Calculated properties

Task: estimate the BEEF-vdW result for CaZn2Al2 (P4/nmm) (remark: doubtful).
Answer: density of states N(E) averaged over approximately EF ± 0.2 eV 0.350 states/eV per atom

Q: What does HSE06 hybrid DFT give for Ta2TiSi2C5 (P3m1) (-1.5% biaxial strain in the (11-20) plane)?
A: The density of states N(E) averaged over approximately EF ± 0.2 eV is 0.155 states/eV per atom, the strain energy per atom is 6.988 meV per atom and the avg. in-plane stress (+ = tension) is -6.142 GPa.

Q: What does WC give for W2ZrTiN4 (P3m1) (remark: doubtful: it includes the strain energy of another functional's geometry)?
A: The enthalpy of formation is -1.0 eV/atom.

Q: What does r²SCAN+D3(BJ) give for HfTa2N (P4/nmm)?
A: The enthalpy of formation is -0.9 eV/atom.